DFT results

Compound & Symmetry & System & Functional & Average DOS within approximately ±0.4 eV of the Fermi level [states/eV per atom] \\
\hline
As$_{3}$Ca$_{2}$La$_{4}$N$_{2}$ & I4/mmm, no. 139 & neutral V$_\text{As}$ (8-fold site), supercell size: 33 atoms & r2SCAN+rVV10 & 0.271 \\
WCr intermetallic & Pm$\bar{3}$m, no. 221 & vanadium substituting for W, 12.5% V-doped & HSE06 & 0.366 \\
Au$_{3}$In$_{4}$Sn$_{2}$ intermetallic & P$\bar{3}$m1, no. 164 & Al$_\text{Sn}$, 1 out of 8 & PBEsol & 0.339 \\
AlAs$_{2}$In$_{3}$N$_{2}$ & Pm, no. 6 & neutral As$_\text{In}$ (site 2 of 6), supercell size: 32 atoms & LDA & 0.110 \\